Computed values

Compound  Symmetry  Case  Method  Calculated band gap [eV]
BaRuZnGe$_{2}$  I-4m2  -  LDA  0.00
Tl$_{2}$BaSn$_{2}$Te$_{4}$  C2/m  uniaxial [010] strain of +3%  HSE06  0.88
Pb3CdSSe3  Imm2  +0.5% biaxial strain in the (001) plane  r²SCAN+rVV10  1.10
MgSeO$_{4}$  I-4  -  MS0  4.73